DFT results

cubic ErNiSb(110)/cubic SrTiO3(110) interface by r²SCAN+rVV10 → W_sep 1.74 J/m2, minimum interfacial distance 1.99 Å, interface dipole -0.0501 eV
bilayer HfTeS by r²SCAN+rVV10 (remark: this method failed a lab check: work of separation) → work of separation W_sep 0.278 J/m2
hexagonal CuScO2(10-10)/hexagonal MoSe2(0001) interface by r²SCAN+rVV10 → W_sep 0.410 J/m2, minimum interfacial distance 2.71 Å, interface dipole -0.0656 eV
hexagonal C(0001)/rhombohedral MgPdF6(0001) interface by r²SCAN+rVV10 (remark: this method failed a lab check: work of separation) → W_sep 0.645 J/m2
cubic PtSn2(110)/orthorhombic TiSi(001) interface by r²SCAN+rVV10 → W_sep 1.79 J/m2, minimum interfacial distance 2.45 Å, work function difference (PtSn2 minus TiSi) 0.545 eV
Pnma Ni2Ge(101) on P21/m In6S7(001) by r²SCAN+rVV10 (remark: this method failed a lab check: work of separation) → W_sep 1.48 J/m2
tetragonal Si3Ge(112) [diamond structure (110)]/antifluorite Na2O(110) interface by r²SCAN+rVV10 → W_sep 2.04 J/m2, minimum interfacial distance 1.73 Å, interface dipole 3.82 eV
trigonal La2O3(0001)/monoclinic ZnSiO3(100) interface by r²SCAN+rVV10 → W_sep 1.28 J/m2, minimum interfacial distance 1.86 Å, interface dipole -0.433 eV
hexagonal SrAgP(0001)/TiO2(100) [P42/mnm] interface, coincidence cell 2 by r²SCAN+rVV10 → W_sep 1.04 J/m2, minimum interfacial distance 2.36 Å, interface dipole -3.70 eV
cubic K2Pt(110)/rhombohedral Al2O3(01-12) interface, coincidence cell 3 by r²SCAN+rVV10 → W_sep 0.716 J/m2, minimum interfacial distance 2.54 Å, interface dipole -1.60 eV
Fm-3m Rh(111) on P63/mmc Zr3Al3C5(0001) by r²SCAN+rVV10 → W_sep 4.00 J/m2, minimum interfacial distance 2.33 Å, work function difference (Rh minus Zr3Al3C5) 2.53 eV
fcc Pb(110)/monoclinic Ta2Se3(10-1) interface by r²SCAN+rVV10 → W_sep 0.598 J/m2, minimum interfacial distance 3.07 Å, work function difference (Pb minus Ta2Se3) -0.752 eV
fcc Pt(100)/spinel MgIn2S4(100) interface by r²SCAN+rVV10 (remark: this method failed a lab check: work of separation) → W_sep 2.25 J/m2
cubic CdTe(111)B/antifluorite Li2O(111) interface by r²SCAN+rVV10 → W_sep 0.532 J/m2, minimum interfacial distance 2.14 Å, interface dipole 1.06 eV
Pm-3n V3Ge(110) on Im-3m W(110) by r²SCAN+rVV10 → W_sep 5.70 J/m2, minimum interfacial distance 2.44 Å, work function difference (V3Ge minus W) -1.14 eV
tetragonal Sn(100)/cubic ZrRu(110) interface by r²SCAN+rVV10 → W_sep 2.48 J/m2, minimum interfacial distance 2.61 Å, work function difference (Sn minus ZrRu) -0.153 eV
Fm-3m Al(100) on R-3m TlBiTe2(10-11), fit 4 by r²SCAN+rVV10 (remark: this method failed a lab check: work of separation) → W_sep 0.731 J/m2
rock salt-structured NaCl(001) covered by Au(111) by r²SCAN+rVV10 (remark: this method failed a lab check: a work of adhesion's change between two substrates) → W_sep 0.400 J/m2, work of adhesion (capped at twice the metal surface energy) 0.401 J/m2, Young contact angle θY 132 deg
rhombohedral Bi(0001)/fcc Cu(111) interface, coincidence cell 2 by r²SCAN+rVV10 → W_sep 1.27 J/m2, minimum interfacial distance 2.80 Å, work function difference (Bi minus Cu) -1.06 eV
cubic TmMg(100)/cubic TiC(100) interface by r²SCAN+rVV10 → W_sep 2.39 J/m2, minimum interfacial distance 2.33 Å, work function difference (TmMg minus TiC) -1.50 eV
hexagonal Re(10-10)/orthorhombic BaSi2O5(100) interface by r²SCAN+rVV10 (remark: this method failed a lab check: work of separation) → W_sep 0.919 J/m2
P-6m2 WN(10-10) on P42/mnm MnO2(100) by r²SCAN+rVV10 (remark: this method failed a lab check: work of separation) → W_sep 2.43 J/m2
rhombohedral GeTe(11-20)/tetragonal Ba2ZrO4(001) interface by r²SCAN+rVV10 → W_sep 0.723 J/m2, minimum interfacial distance 1.76 Å, interface dipole 1.81 eV
Pmn21 Cu2ZnSiS4(010) on Fm-3m GeTe(111) by r²SCAN+rVV10 → W_sep 0.367 J/m2, minimum interfacial distance 2.42 Å, interface dipole 0.0464 eV